Q: What does r²SCAN give for YAg2P2 (I4/mmm)?
A: The lowest zone-center optical phonon frequency (negative if imaginary) is 42.58 1/cm.